First-principles data

[r2SCAN] CoBa4OS4 (P4/nmm, tetragonal): ΔH_f = -2.08 eV atom⁻¹
[HSE06] CaZnOTe (P63mc): calculated band gap = 2.43 eV
[r2SCAN+U] Fe3V2WO12 (Cc): largest altermagnetic band splitting = 0.44 eV, average altermagnetic spin splitting = 0.037 eV, energy by which the lowest altermagnetic ordering is favored over its best non-AM competitor = 16.2 meV per magnetic atom
[DD-r2SCANH with spin-orbit coupling] RbAlF4 (rubidium tetrafluoroaluminate) (P4/mbm, tetragonal): calculated band gap = 13.57 eV
[PBE] Li4Sc5Pd4 (I4/mmm): atomic volume = 19.2 Å³/atom
[r2SCAN+U] CrCuF5 (P-1, triclinic): atomic volume = 12.2 Å³/atom
[r2SCANh] PbS2O6 (R-3, rhombohedral): atomic volume = 17.3 Å³/atom
[HSE06] ordered Cs0.5Rb0.5Te (P-6m2, hexagonal): calculated band gap = 1.32 eV
[r2SCAN+rVV10] VFe2S4 (Fdd2, orthorhombic): calculated band gap = 0.00 eV
[r2SCAN+rVV10] AlRbSiS4 (I-4, tetragonal): crystallographic density D_x = 2.45 g/cm^3, energy above the convex hull of competing phases = -26 meV per atom, cohesive energy E_c = 4.34 eV atom⁻¹
[HSE06] Ta8CdSr3O24 (Pm, monoclinic): ΔH_f = -2.98 eV atom⁻¹
[PBEsol] tetragonal AgCsCl2: crystallographic density D_x = 4.31 g/cm^3